Calculated properties

Cd3ZnS2Te2 (space group #35) by PBEsol -> formation energy -0.49 eV/atom